crystal; symmetry; case; method; theoretical width of the largest electronic gap close to E_F [eV]; theoretical E_gap (HOMO-LUMO) [eV]
Al8PAs6Sb; Pmm2; Sn substituting for P, 1 in 4; TM; 0.547; 0.000